First-principles data

We ran DFT (PBEsol) on the bcc chromium metal (001) surface (7.0 Å film) (remark: doubtful) and found that its net magnetic moment is 0.75 μB/atom.
We ran SCAN on Al<sub>2</sub>AsSb (P1, triclinic) and found that its calculated widest gap near the Fermi level is 0.847 eV and its calculated gap between filled and empty levels is 0.847 eV.
When Pb<sub>4</sub>Se<sub>3</sub>Te (R-3m, rhombohedral) is calculated with DFT (PBEsol), the lattice constant a is 4.375 Å and the lattice constant c is 42.85 Å.
We ran DFT (PBEsol) on V<sub>Tl</sub>[0] in AlTlPAs (P3m1, trigonal) (36-atom cell) and found that its mean outward shift of the defect site's first shell of neighbours is -0.526 Å and its largest shift of a host atom is 0.694 Å.
When the AlPt<sub>2</sub>Mg (001) surface (P2<sub>1</sub>, monoclinic) (10.0 Å film) is calculated with DFT (PBEsol) (remark: doubtful), the density of states within about 0.2 eV of the Fermi level is 0.402 states/eV per atom.
When Pb3SnO4 (Pmm2) is calculated with rev-vdW-DF2, the calculated smallest direct gap is 2.151 eV.
When the NbTaC<sub>2</sub> (110) surface (P4/mmm, tetragonal) (8.9 Å film) is calculated with PET-OMAD-S (machine-learned potential), the surface energy is 1.54 J/m2.
We ran PBE+D3(BJ) on NbSnPtS6 (Cm) and found that its volume is 19.9 Å³/atom.